Calculated properties

crystal  space group  system  theory  remark  result
LaAu$_{4}$Al$_{3}$  P4/mmm, tetragonal  -  WC  -  D(E) averaged from about 0.2 eV below to about 0.2 eV above E$_{F}$ 0.537 states/eV per atom
WGeO$_{4}$  P4/mmm, tetragonal  -  LDA  -  D(E) averaged from about 0.2 eV below to about 0.2 eV above E$_{F}$ 0.532 states/eV per atom
Ti$_{2}$Ta$_{5}$  R$\bar{3}$m, rhombohedral  -  HSE06  -  D(E) averaged from about 0.2 eV below to about 0.2 eV above E$_{F}$ 1.061 states/eV per atom
Al$_{2}$Zr$_{2}$Se$_{3}$S$_{3}$  Pm, monoclinic  in the Sc$_{2}$Zr$_{2}$Se$_{3}$S$_{3}$ lattice  r2SCAN  -  D(E) averaged from about 0.2 eV below to about 0.2 eV above E$_{F}$ 0.344 states/eV per atom; arithmetic mean of the Voigt and Reuss shear moduli 27.26 GPa; Young's modulus (Voigt–Reuss–Hill average) 64.49 GPa; ν$_{VRH}$ 0.183; polycrystalline longitudinal sound velocity 4.147 km s⁻¹; polycrystalline shear wave velocity 2.584 km s⁻¹
NbRe$_{2}$S$_{2}$Se$_{4}$  P3m1, trigonal  -  r2SCAN+D3(BJ)  -  D(E) averaged from about 0.2 eV below to about 0.2 eV above E$_{F}$ 0.810 states/eV per atom
Zr$_{2}$W$_{3}$Ni  C2, monoclinic  pressurized to 8 GPa  HSE06  -  D(E) averaged from about 0.2 eV below to about 0.2 eV above E$_{F}$ 0.589 states/eV per atom
Sn$_{2}$ZrSe$_{5}$Te  P3m1, trigonal  -  LDA+SOC  -  D(E) averaged from about 0.2 eV below to about 0.2 eV above E$_{F}$ 0.167 states/eV per atom
HfTiSSe2Te  Pm  -  MS2  doubtful: the cell's symmetry or starting geometry may have kept it from a lower structure  D(E) averaged from about 0.2 eV below to about 0.2 eV above E$_{F}$ 0.173 states/eV per atom
rock-salt InAs  -  -  PBEsol  -  D(E) averaged from about 0.2 eV below to about 0.2 eV above E$_{F}$ 0.566 states/eV per atom; mean Fermi velocity ⟨v$_{F}$⟩ 8.433 10⁵ m/s
AgIrCu$_{2}$Al$_{2}$  Fmm2, orthorhombic  in the RuIrCu$_{2}$Al$_{2}$ lattice  PBEsol  -  D(E) averaged from about 0.2 eV below to about 0.2 eV above E$_{F}$ 0.327 states/eV per atom
Ba3Al2In4  C2/m  -  r2SCAN+SOC  -  D(E) averaged from about 0.2 eV below to about 0.2 eV above E$_{F}$ 0.461 states/eV per atom
fluorite-type PtSn$_{2}$  -  -  rev-vdW-DF2  -  D(E) averaged from about 0.2 eV below to about 0.2 eV above E$_{F}$ 0.377 states/eV per atom; mean Fermi velocity ⟨v$_{F}$⟩ 8.735 10⁵ m/s